Crystal, Space group, Theory, Superconducting transition temperature from isotropic Eliashberg theory [K]
cubic intermetallic LiAu3, Pm-3m, isotropic Eliashberg theory in PBEsol, 0.0